DFT results

Va_Te^0 (next to 2 In and 1 Sb) in triclinic InSb3Se3Te3 (space group P1) (30-atom supercell, referenced to the pure elements) was studied in PBE+D3(BJ), where its E_f equals 1.19 eV.

Within SevenNet-l3i5 (machine-learned potential), Li_Ta^0 in rhombohedral ordered LiTa0.5Nb0.5O3 (space group R3) (40-atom supercell, referenced to the pure elements) is found to have an E_f of 12.09 eV.

Va_Ga^0 in GaN (36-atom simulation cell, Ga-rich chemical potentials) was studied in SevenNet-0 (machine-learned potential), where its E_f equals 7.16 eV.

Within r2SCAN meta-GGA, Al_i^0 in rhombohedral ordered Al1.5In0.5O3 (space group R3) (40-atom supercell, referenced to the pure elements) (remark: doubtful) is found to have an E_f of 5.90 eV.

Mg_Zn^0 in cubic ordered Mg0.25Zn0.75O (space group Pm-3m) (32-atom supercell, referenced to the pure elements) was studied in DFT (PBEsol), where its E_f equals -2.90 eV.

Within PBE+D3(BJ), Va_I^0 (site 1 of 4) in trigonal PbCdI4 (space group P3m1) (24-atom supercell, referenced to the pure elements) is found to have an E_f of 2.62 eV.

Within DFT (PBEsol), a neutral As-on-Al antisite in In3AlAsSb3 (space group R3m) (32-atom cell, from the pure elements) is found to have an E_f of 0.34 eV.

Within rev-vdW-DF2, Si_i^0 in orthorhombic PtPdSi2 (space group Pmn2_1) (32-atom supercell, referenced to the pure elements) (remark: doubtful: it includes the strain energy of another functional's geometry) is found to have an E_f of 3.94 eV.

A neutral O vacancy (site 5 of 6) in HfZr3O8 (space group Pmm2) (24-atom cell, from the pure elements) was studied in DFT (PBEsol), where its E_f equals 5.98 eV.

Within DFT (PBEsol), Va_F^0 in tetragonal ordered Rb1.5K0.5HF (space group I4/mmm) (32-atom supercell, referenced to the pure elements) is found to have an E_f of 6.00 eV.

H_i^0 in monoclinic Al5BP6 (space group Cm) (36-atom supercell, referenced to the pure elements) was studied in SCAN (remark: doubtful: it includes the strain energy of another functional's geometry), where its E_f equals 0.10 eV.

Within DFT-LDA, Va_Zr^0 in monoclinic ordered Zr0.25Ti0.75Si (space group Pm) (32-atom supercell, referenced to the pure elements) (remark: doubtful: it includes the strain energy of another functional's geometry) is found to have an E_f of 4.25 eV.

Within DFT (PBE), Va_Hf^0 in orthorhombic ordered Ti0.5Hf0.5O2 (space group Pmma) (24-atom supercell, referenced to the pure elements) (remark: doubtful) is found to have an E_f of 15.92 eV.

Va_Si^0 (site 4 of 7) in monoclinic ordered Sn0.125Si0.875C (space group Pm) (32-atom supercell, referenced to the pure elements) was studied in PBE+D3(BJ) (remark: doubtful: it includes the strain energy of another functional's geometry), where its E_f equals 7.04 eV.

Within DFT (PBEsol), a neutral Ti vacancy in B2 TiRu (space group Pm-3m) (32-atom cell, Ru-rich) is found to have an E_f of 2.58 eV.

A neutral F interstitial in HfSnSe4 (space group P-3m1) (24-atom cell, from the pure elements) was studied in PBE+D3(BJ), where its E_f equals -1.61 eV.